Computed values

Compound  Space group  Theory  L*  CIE 1976 a* coordinate  Colour coordinate b*  Colour coordinate C* (CIELAB)
SrCaPd5As2  P4/mmm, no. 123  r²SCAN  75  -1  3  3
BaTaS3  P63/mmc  r²SCAN  60  -6  -4  7